According to PET-OMAD-S (machine-learned potential), InGaAsP₃ (P3m1, no. 156) has a formation energy per atom of -0.04 eV per atom.

According to r2SCAN, Cd2ZnSeTe2 (I-4m2) has a formation energy per atom of -0.61 eV per atom.

At the PBEsol level, V₃NbN₄ (P4/mmm, no. 123) shows a formation energy per atom of -1.13 eV per atom.

According to PBE, TiTaCu₂ (Pmmm, no. 47) has a formation energy per atom of 0.05 eV per atom.

According to rev-vdW-DF2, LiCd₂P₂ (I4/mmm, no. 139) has a formation energy per atom of 0.00 eV per atom.

At the PBE level, NbMo (Pm3̄m, no. 221) ((1,1) superlattice) shows a formation energy per atom of -0.13 eV per atom.

According to PBE, LiMg₇ (P6̄m2, no. 187) has a formation energy per atom of -0.02 eV per atom.

According to PBEsol, K₂MgI₄ (I4/mmm, no. 139) has a formation energy per atom of -1.42 eV per atom.

At the r2SCAN level, HfF₂ (I4/mmm, no. 139) shows a formation energy per atom of -2.43 eV per atom.

At the SevenNet-0 (machine-learned potential) level, AlZrC₂ (R3̄m, no. 166) shows a formation energy per atom of -0.16 eV per atom.

At the PBE level, TiTaGe₂ (P4mm, no. 99) shows a formation energy per atom of -0.30 eV per atom.

According to LAK, Mg₃PbS₄ (Pm3̄m, no. 221) has a formation energy per atom of -1.23 eV per atom.

At the PBEsol level, ZrTaC₂ (P4/mmm, no. 123) shows a formation energy per atom of -0.82 eV per atom.

At the r2SCAN level, HfSnO₄ (I4₁/amd, no. 141) shows a formation energy per atom of -2.64 eV per atom.

According to PBE, VTaSi₂ (P6̄m2, no. 187) has a formation energy per atom of 0.29 eV per atom.

According to AM05, TaTiMo (P3m1) has a formation energy per atom of -0.09 eV per atom.

According to r2SCAN, HfWAlC (P6̄m2, no. 187) has a formation energy per atom of -0.41 eV per atom.

According to PBEsol, B2AlPSb2 (I-4m2) has a formation energy per atom of 0.30 eV per atom.

At the PBE level, WHfC2 (P-6m2) shows a formation energy per atom of -0.15 eV per atom.

At the r2SCAN level, TaSi (Pm-3m) shows a formation energy per atom of -0.02 eV per atom.

According to PW91, Li₅Zn₂ (R3̄m, no. 166) has a formation energy per atom of -0.11 eV per atom.

At the r2SCAN level, TiSb₂ (I4/mcm, no. 140) (remark: doubtful: it includes the strain energy of another functional's geometry) shows a formation energy per atom of -0.41 eV per atom.

At the PET-OMAD-S (machine-learned potential) level, Na₂LiSb (P6₃mc, no. 186) shows a formation energy per atom of -0.45 eV per atom.

According to PBE, NbSiC₂ (P3m1, no. 156) (remark: doubtful: it includes the strain energy of another functional's geometry) has a formation energy per atom of 0.12 eV per atom.